DFT results

Formula, Space group, Case, Theory, Remark, E_surf [J m⁻²]
Hf₄TaN₄(001) surface, "I4/m, #87", 6.8 Å slab, WC, doubtful: it includes the strain energy of another functional's geometry, 2.0